RbCuS in P6₃/mmc, no. 194 (element: Cu) was studied in harmonic phonons in HSE06 (as a correction to r2SCAN's), where its one-dimensional root-mean-square displacement of copper at 0 K (HSE06) equals 0.0507 Å and its one-dimensional root-mean-square displacement of copper at 298 K (HSE06) equals 0.114 Å.
Within harmonic phonons in HSE06 (as a correction to r2SCAN's), delafossite CuScO₂ in R3̄m, no. 166 (element: Cu) is found to have a one-dimensional root-mean-square displacement of copper at 0 K (HSE06) of 0.0486 Å and a one-dimensional root-mean-square displacement of copper at 298 K (HSE06) of 0.104 Å.